{"compound": "lead(II) selenide (PbSe)", "space_group": "P6₃/mmc, No. 194", "system": "(101̄0) surface plane, 14.6 Å film", "method": "r2SCAN meta-GGA", "E_surf [J/m^2]": 0.30}
{"compound": "Na₃GaI₄(100) surface", "space_group": "I4/mmm, No. 139", "system": "9.6 Å film", "method": "GGA-PBEsol", "E_surf [J/m^2]": 0.12}
{"compound": "Ga5AlN2P4", "space_group": "Cm", "method": "DFT-LDA", "calculated largest energy gap near the Fermi level [eV]": 0.248, "calculated HOMO-LUMO energy gap ΔEHL [eV]": 0.248}
{"compound": "MgIr₂O₆(001) surface", "space_group": "P4₂/mnm, No. 136", "system": "18.5 Å film", "method": "vdW-DF3-opt1", "calculated bandgap [eV]": 0.00}
{"compound": "bismuth diselenide (BiSe₂)", "space_group": "C2/m, No. 12", "system": "2D sheet, 3 layers", "method": "LAK", "IP [eV]": 5.05}
{"compound": "PtAl₃", "space_group": "Cmcm, No. 63", "system": "neutral point defect V_Pt, 32-atom cell, Al-rich", "method": "MS-B86bl", "remark": "doubtful: it includes the strain energy of another functional's geometry", "E_f [eV]": 1.13}
{"compound": "Sn₆AsTe₃S₂(010) surface", "space_group": "C2/m, No. 12", "system": "12.7 Å film", "method": "r2SCAN meta-GGA", "calculated bandgap [eV]": 0.00}
{"compound": "Mg₃Sc₄Rh(110) surface", "space_group": "P4/mmm, No. 123", "system": "6.9 Å film", "method": "HSE06 hybrid DFT", "remark": "doubtful", "net magnetization [μB per atom]": 0.16}
{"compound": "Ca3Pd", "space_group": "Pnma", "method": "r2SCAN meta-GGA", "density of states N(E) averaged over approximately EF ± 0.4 eV [states/eV per atom]": 0.635}
{"compound": "Mg2RhAl4Ge2", "space_group": "C2/m", "system": "Sn substituting for Al, 1 in 16", "method": "MS-PBEl", "remark": "doubtful: it includes the strain energy of another functional's geometry", "energy of substitution [eV]": 1.03}
{"compound": "BeZnS₂", "space_group": "Pna2₁, No. 33", "system": "neutral point defect V_Zn, 32-atom cell", "method": "r2SCAN meta-GGA", "remark": "doubtful: the moment doesn't fit the electron count, so bands are partly filled on this k-mesh", "M_tot per cell [μ_B]": 1.889, "maximum local spin moment [μ_B]": 0.224}
{"compound": "Ga₃AlPAs₃", "space_group": "Pc, No. 7", "system": "point defect Hg_Al, 1 in 4", "method": "WC", "remark": "doubtful: it includes the strain energy of another functional's geometry", "energy of substitution [eV]": 1.32}
{"compound": "Y₆ZnSe₅", "space_group": "C2/m, No. 12", "method": "vdW-DF2", "density of states N(E) averaged over approximately EF ± 0.4 eV [states/eV per atom]": 0.408}
{"compound": "Sr2AlGeAs", "space_group": "P21/m", "system": "(100) surface, 14.6 Å film", "method": "HSE06 hybrid DFT", "mean NN distance [Å]": 2.679, "extent of the slab's atomic coordinates along the surface normal [Å]": 12.62, "shortest interatomic distance [Å]": 2.362}
{"compound": "CuZrF6", "space_group": "C2/m", "method": "CHGNet 0.3.0+D3(BJ) (machine-learned potential)", "cell volume per atom [Å^3/atom]": 15.8}
{"compound": "Sc₄Ag₂ZnGa(112̄0) surface", "space_group": "R3̄m, No. 166", "system": "9.5 Å film", "method": "GGA-PBEsol", "E_surf [J/m^2]": 1.35}